Q: What does HSEsol give for ZnGa₄Al₅ (P2/m, #10)?
A: The density of states within about 0.2 eV of the Fermi level is 0.370 states/eV per atom.

Q: What does r2SCAN+rVV10 give for Ag₂Al(001) surface (P4/nmm, #129) (12.0-Å-thick slab)?
A: The density of states within about 0.2 eV of the Fermi level is 0.397 states/eV per atom.

Task: estimate the TM result for the (100) surface of CaNiCN (P4/nmm) (8.6 Å film).
Answer: density of states within about 0.2 eV of the Fermi level 0.458 states/eV per atom

Q: What does EV93 give for PdZnIn₄(101) surface (P4/mmm, #123) (11.1-Å-thick slab)?
A: The density of states within about 0.2 eV of the Fermi level is 0.435 states/eV per atom.

Q: What does rev-vdW-DF2 give for Ti2TaGe6 (C222)?
A: The density of states within about 0.2 eV of the Fermi level is 0.339 states/eV per atom.

Task: estimate the HSEsol+SOC result for the (010) face of ZrGe (zirconium monogermanide) (Cmcm, #63) (20.1-Å-thick slab).
Answer: density of states within about 0.2 eV of the Fermi level 0.417 states/eV per atom

Q: What does GGA-PBEsol give for NpOs₂Si₂(100) surface (I4/mmm, #139) (4.1-Å-thick slab) (remark: doubtful)?
A: The density of states within about 0.2 eV of the Fermi level is 1.586 states/eV per atom and the largest spin moment on one atom is 2.313 μB.

Task: estimate the HSE result for a (110) film of Ta₈Rh (≈14 Å thick, Ta → Mo substitution at the outermost Ta sites).
Answer: density of states within about 0.2 eV of the Fermi level 0.785 states/eV per atom